Calculated properties

Crystal; Space group; System; Method; Electron affinity [eV]
Rb2RuCl4Br2; I4/mmm; (100) surface plane, d_slab = 14.2 Å; HSE; 5.50
RaAs2O6; P-31m; (10-11) surface plane, d_slab = 13.9 Å; HISS; 2.48